Computed values

Ag4Mo5O17 (P-1) by r2SCAN shifted to the HSE06 gap → refractive index (589 nm, 44° from c) 2.41, refractive index (589 nm, 47° from c) 2.43, refractive index n at 27° from [010] (λ = 589 nm) 2.54
Sc2Pd9Sb (P4/mmm) by r²SCAN → D(EF) 0.19 per eV per atom
Mg2MnIrO6 (R3) by r2SCAN+U → average volume per atom 10 Å^3/atom
Tl5BrF4 (C2/m) by HSE06 → calculated bandgap energy 2.4 eV